DFT results

compound & space group & case & method & remark & result \\
\hline
C$_{14}$H$_{18}$Br$_2$At$_2$N$_2$ & P$\bar{1}$ & uniaxial [100] strain of -1.5% & r2SCAN & - & distance from nitrogen to the furthest atom in its first coordination sphere 1.352 Å \\
gamma-TiAl & - & - & PBEsol+DMFT & - & largest long-lived d-shell local moment in the paramagnetic state 0.302 Bohr magnetons; maximum instantaneous local moment of a d shell 1.661 Bohr magnetons; m*/m$_{band}$ 1.299 \\
Mn3As2O8 & P-1 & - & PBEsol & not the ground state & lowest zone-center optical phonon frequency (negative if imaginary) -80.94 1/cm \\
MnAl$_{12}$ & Im$\bar{3}$ & +1.5% axial strain along [111] at fixed cross-section & r2SCAN & - & average nearest-neighbor distance 2.651 Å; minimum first-shell distance around Al 2.640 Å; distance from aluminum to the furthest atom in its first coordination sphere 2.918 Å \\